First-principles data

r2SCAN+rVV10 run on R-3m CaCN2(01-12) on Fm-3m Rb2O(100) finished: work of interfacial separation = 0.228 J m⁻², closest atomic contact across the interface = 3.07 Å, dipole-induced potential shift at the interface = 0.228 eV
HSE06 + spin-orbit coupling run on ZnTe/CdS on InP(001) finished: conduction band offset E_c(CdS) − E_c(ZnTe) = -1.46 eV, valence band offset E_v(ZnTe) − E_v(CdS) = 1.54 eV, computed band gap of ZnTe = 2.02 eV, computed band gap of CdS = 2.09 eV
r2SCAN+rVV10 run on La2SiO5(100) covered by Ag(111) (remark: this method failed a lab check: a work of adhesion's change between two substrates) finished: work of separation (WoS) = 0.770 J m⁻², work of adhesion W_ad (at most 2γ_metal) = 0.775 J m⁻², Young–Dupré contact angle = 112 degrees
r2SCAN+rVV10 with HSE06 band edges run on trigonal CuScS2(11-20)/tetragonal AgAlS2(103) heterointerface finished: valence band offset E_v(CuScS2) − E_v(AgAlS2) = 0.954 eV, conduction band offset E_c(CuScS2) − E_c(AgAlS2) = -0.389 eV
DFT (r2SCAN) run on Sc3Si5 deposited on InGaP2(001) finished: energy per unit interface area = 0.208 J m⁻²
r2SCAN+rVV10 run on rhombohedral KHoS2(0001) grown on rhombohedral InSe(0001) finished: work of interfacial separation = 0.242 J m⁻², closest atomic contact across the interface = 3.51 Å, dipole-induced potential shift at the interface = -2.01 eV
r2SCAN+rVV10 run on fcc Au(100) grown on hexagonal MoC(10-10), lattice match 3 finished: work of interfacial separation = 2.86 J m⁻², closest atomic contact across the interface = 2.16 Å, work function difference (Au minus MoC) = -0.228 eV
r2SCAN+rVV10 run on Pnnm CaCl2(110) on P4/nmm LaCuOS(101) finished: work of interfacial separation = 0.969 J m⁻², closest atomic contact across the interface = 2.45 Å, dipole-induced potential shift at the interface = 1.80 eV
r2SCAN+rVV10 run on α-Al(110) grown on α-BaCu2S2(101) finished: closest atomic contact across the interface = 2.35 Å, dipole-induced potential shift at the interface = 0.231 eV
r2SCAN+rVV10 with HSE06 band edges run on F-43m GaP(110) on Fm-3m CeO2(110) finished: valence band offset E_v(GaP) − E_v(CeO2) = 2.58 eV, conduction band offset E_c(GaP) − E_c(CeO2) = 1.32 eV
r2SCAN+rVV10 run on hexagonal Ta2GaC(0001) grown on rutile IrO2(100), lattice match 3 finished: work of interfacial separation = 5.68 J m⁻², closest atomic contact across the interface = 1.91 Å, work function difference (Ta2GaC minus IrO2) = -1.19 eV
r2SCAN+rVV10 run on hexagonal MgB2(0001) grown on fcc Pt(111), lattice match 2 finished: work of interfacial separation = 4.64 J m⁻², closest atomic contact across the interface = 2.08 Å, work function difference (MgB2 minus Pt) = 0.0115 eV
r2SCAN+rVV10 run on NaCl-type ErAs(100) grown on orthorhombic AuSn4(010) finished: work of interfacial separation = 0.850 J m⁻², closest atomic contact across the interface = 2.48 Å, work function difference (ErAs minus AuSn4) = -0.185 eV
HSE06 + spin-orbit coupling run on HgxZn1−xS (x = 0.375)/Zn0.25Cd0.1875Mg0.5625S heterojunction, strained to GaAs (001) finished: conduction band offset E_c(Zn0.25Cd0.1875Mg0.5625S) − E_c(Hg0.375Zn0.625S) = 0.956 eV, valence band offset E_v(Hg0.375Zn0.625S) − E_v(Zn0.25Cd0.1875Mg0.5625S) = 0.778 eV, computed band gap of Hg0.375Zn0.625S = 1.83 eV, computed band gap of Zn0.25Cd0.1875Mg0.5625S = 3.57 eV
r2SCAN+rVV10 run on wurtz-stannite AgCd2GaS4(100) grown on hexagonal CaAgAs(10-10) finished: work of interfacial separation = 1.10 J m⁻², closest atomic contact across the interface = 2.52 Å, dipole-induced potential shift at the interface = 1.75 eV
HSE06 + spin-orbit coupling run on GaAs1−xSbx (x = 0.6875)/InxAl1−xAs (x = 0.6875) heterojunction, strained to InAs (001) finished: conduction band offset E_c(In0.6875Al0.3125As) − E_c(GaAs0.3125Sb0.6875) = -0.167 eV, valence band offset E_v(GaAs0.3125Sb0.6875) − E_v(In0.6875Al0.3125As) = 0.564 eV, computed band gap of GaAs0.3125Sb0.6875 = 0.353 eV, computed band gap of In0.6875Al0.3125As = 0.749 eV
r2SCAN+rVV10 with HSE06 band edges run on cubic LaSn3(100) contact to orthorhombic GeSe(100) (remark: this method failed a lab check: a barrier's change between two metals on one substrate) finished: Schottky barrier Φ_n = 0.396 eV, Schottky barrier Φ_p = 0.936 eV
DFT (r2SCAN) run on interface between CaZr and Al2O3 (remark: a learned potential made the glass; this method failed a lab check: effective work function on HfO₂) finished: effective work function of the metal on the dielectric = 3.21 eV
r2SCAN+rVV10 run on R-3m Sb(0001) on Pmmn Cu3Al(100), fit 2 finished: work of interfacial separation = 1.14 J m⁻², closest atomic contact across the interface = 2.70 Å, work function difference (Sb minus Cu3Al) = -0.414 eV
r2SCAN+rVV10 run on wurtzite-derived Mg2PN3(100) grown on cubic AlSb(110) finished: work of interfacial separation = 0.620 J m⁻², closest atomic contact across the interface = 1.91 Å, dipole-induced potential shift at the interface = -2.18 eV
DFT (r2SCAN) run on PtGe deposited on BAs(001) finished: energy per unit interface area = 0.491 J m⁻²
r2SCAN+rVV10 with HSE06 band edges run on cubic TiN(100) contact to rhombohedral ZnSnF6(11-20) (remark: this method failed a lab check: a barrier's change between two metals on one substrate) finished: Schottky barrier Φ_n = 0.362 eV, Schottky barrier Φ_p = 5.96 eV
r2SCAN+rVV10 run on P-421m AgYTe2(100) on I-4 BAsO4(100) finished: work of interfacial separation = 0.803 J m⁻², closest atomic contact across the interface = 2.18 Å, dipole-induced potential shift at the interface = -0.406 eV
r2SCAN+rVV10 run on P212121 GeF2(100) on P42/nmc ZrO2(001) finished: work of interfacial separation = 1.13 J m⁻², closest atomic contact across the interface = 1.89 Å, dipole-induced potential shift at the interface = 0.311 eV
r2SCAN+rVV10 run on hexagonal PbI2(0001) [4H polytype] grown on cubic InSb(111)A finished: work of interfacial separation = 0.251 J m⁻², closest atomic contact across the interface = 3.47 Å, dipole-induced potential shift at the interface = -0.186 eV
r2SCAN+rVV10 with HSE06 band edges run on Fd-3m MgAl2O4(100) on F-43m GaAs(100), fit 2 finished: valence band offset E_v(MgAl2O4) − E_v(GaAs) = -3.75 eV, conduction band offset E_c(MgAl2O4) − E_c(GaAs) = 2.21 eV
r2SCAN+rVV10 with HSE06 band edges run on hexagonal PbI2(0001) [4H polytype]/hexagonal MoTe2(0001) heterointerface finished: valence band offset E_v(PbI2) − E_v(MoTe2) = -1.39 eV, conduction band offset E_c(PbI2) − E_c(MoTe2) = -0.395 eV
r2SCAN+rVV10 run on P-3m1 CaZn2P2(0001) on F-43m GaP(111)B finished: work of interfacial separation = 1.30 J m⁻², closest atomic contact across the interface = 2.25 Å, dipole-induced potential shift at the interface = 0.0792 eV
r2SCAN+rVV10 run on bcc Li(110) grown on NaCl-type NdSb(100) finished: work of interfacial separation = 1.17 J m⁻², closest atomic contact across the interface = 2.66 Å, work function difference (Li minus NdSb) = -0.715 eV
r2SCAN+rVV10 run on cubic VN(100) grown on rhombohedral CuGaO2(01-12) (remark: this method failed a lab check: work of separation) finished: work of interfacial separation = 1.98 J m⁻²
HSE06 + spin-orbit coupling run on In0.0625Al0.9375As0.625Sb0.375/In0.1875Al0.3125Ga0.5As on InP(110) finished: conduction band offset E_c(In0.1875Al0.3125Ga0.5As) − E_c(In0.0625Al0.9375As0.625Sb0.375) = -0.563 eV, valence band offset E_v(In0.0625Al0.9375As0.625Sb0.375) − E_v(In0.1875Al0.3125Ga0.5As) = 0.0156 eV, computed band gap of In0.0625Al0.9375As0.625Sb0.375 = 1.58 eV, computed band gap of In0.1875Al0.3125Ga0.5As = 1.03 eV
r2SCAN+rVV10 run on orthorhombic ZrPtGe(001) grown on orthorhombic Ag3AsS4(010) (remark: this method failed a lab check: work of separation) finished: work of interfacial separation = 1.95 J m⁻²